DFT (PBE) run on HfW2NbC4 (Pmm2) finished: mean density of states in a window of roughly ±0.2 eV centred on E_F = 0.623 states/eV per atom
r2SCAN meta-GGA run on hexagonal Rh5B4 (P63/mmc), at p = 10 GPa finished: length of lattice vector a = 3.294 angstrom, c = 19.95 angstrom, crystallographic density D_x = 9.877 g/cc, ⟨d_NN⟩ = 2.107 angstrom, shortest Rh–X distance (X in the first shell) = 2.057 angstrom, d_max from Rh to its first coordination shell = 2.260 angstrom; vs experiment: Rh5B4 (hexagonal, P63/mmc) at ambient pressure: a = 3.306, c = 20.394 Å, density 9.6 g/cm³ (theoretical density)